Computed values

[r2SCAN on HSE06 geometries] diamond cubic Si (Fd-3m), Al on Si's site next to a vacancy of Si, charge -2, spin 1/2, about C2h symmetry, nucleus: Si with 4 Si at 2.34 to 2.37 Å, 2.36 Å from the atom with the most spin, mean of 4 alike: net spin on the atom (in its Voronoi cell) = 0.019 electrons
[PBEsol on HSE06 geometries] 4H-SiC (P6₃mc, hexagonal), complex of a phosphorus atom occupying a silicon lattice site and a carbon vacancy defect, 4H polytype, charge 0, spin 1/2, on the quasi-cubic site of C and the quasi-cubic site of Si, about Cs symmetry, nucleus: Si with 3 C at 1.89 Å, with the most spin: net spin on the atom (in its Voronoi cell) = 0.338 electrons
[r2SCAN on HSE06 geometries] monoclinic HfO2 (P21/c), interstitial F next to interstitial H, charge -1, spin 1/2, about C1 symmetry, nucleus: Hf with 7 O at 2.05 to 2.22 Å, 3.39 Å from the atom with the most spin (remark: this charge is never the stable one): net spin on the atom (in its Voronoi cell) = 0.033 electrons